With PBE, we obtain for CuFe2Co2Ni7 (P-4m2) a total magnetic moment per atom of 1.03 μ_B/atom.
Calculations on B2 CuTi (Pm-3m) with HSE06 (remark: doubtful) yield a total magnetic moment per atom of 0.62 μ_B/atom.
With PBEsol, we obtain for CsVBr3 (P63/mmc) a total magnetic moment per atom of 0.60 μ_B/atom.
Calculations on MnNiP (P-62m) (+1.6% biaxial strain in the (10-10) plane) with LDA yield a total magnetic moment per atom of 0.79 μ_B/atom.